Calculated properties

| Formula | System | Method | Remark | Result |
|---|---|---|---|---|
| neighborite (NaMgF<sub>3</sub>) | (001) face, outermost layer 2 F, subsurface F, from the bulk band edges | hybrid DFT (HSE06) | - | electron affinity 0.73 eV |
| monoclinic HfO<sub>2</sub> | nearest-neighbor Y<sub>Hf</sub>–N<sub>O</sub> pair | hybrid DFT (HSE06) | the host may rearrange around N_O–Y_Hf(+2); the host may rearrange around N_O(+3) | binding energy (positive if they attract) (N_O(+3) + Y_Hf(-1) → N_O–Y_Hf(+2)) 1.01 eV |
| triclinic Ag<sub>2</sub>Mo<sub>2</sub>O<sub>7</sub> | Sr<sub>Ag</sub>, atomic position 2i: 0.23, 0.73, 0.54 | r2SCAN with HSE06 band edges | further charges may be stable | unpaired electrons (charge +1) 0.00; unpaired electrons (charge 0) 1 |
| α-CaF<sub>2</sub> | nearest-neighbor H<sub>i</sub>–V<sub>F</sub> pair | PBE0 | the atom fills the vacancy | transition level above valence band (+2/0) 5.17 eV |